With r²SCAN, we obtain for a N-for-S substitution (N_S) in Ag1 Pd3 S4 [P4₂/m] (substituted fraction x = 1/16) a calculated gap between the highest occupied and lowest unoccupied levels of 0.000 eV.